{"formula": "hexagonal MoSeTe", "sg": "P-6m2", "xc": "PBE+D3(BJ)", "enthalpy of formation [eV/atom]": -0.46}